First-principles data

crystal; symmetry; functional; ε′(633 nm); imaginary relative permittivity (2nk) at 633 nm
Nb2 Ti5; C2/c; r²SCAN; -2.3; 28
Ba3 Pt3 Zn1; Cmcm; r²SCAN; 1.7; 11
Ag1 Al6 Cu5; P2/m; r²SCAN; -14; 41
Al2 Ca1 Pd3; P6/mmm; r²SCAN; -15; 12
tetragonal titanium beryllide; -; r²SCAN; -0.77; 18
Ag7 Cu1; R3̄m; r²SCAN; -16; 1.6
Al9 Ir2 Sr1; P6/mmm; r²SCAN; 20; 28
Fe2 Ga3; P3̄m1; r²SCAN; 3.2; 20
Nb1 Sn1; P2₁3; r²SCAN; 3.3; 18
Sr4Pd5P5; Cmcm; r²SCAN; 0.05; 9.1
Ge3 Sr1 Ta1; P6₃/mmc; r²SCAN; 4.5; 22
S3 Si1 Y4; Pm3̄m; r²SCAN; 0.45; 6.0
SrCu2Al; P63/mmc; r²SCAN; -8.9; 8.6
Ni3 Sc3 Si1; C2/m; r²SCAN; -3.6; 19
Ba1 Ga1 Ge1; P6₃/mmc; r²SCAN; 9.2; 15
ordered ScSb₀.₇₅P₀.₂₅; Cmmm; r²SCAN; 6.9; 13